compound & symmetry & method & atomic volume [Å³ per atom] \\
\hline
CoFeAlO4 & P41 & r2SCAN+U & 10.0 \\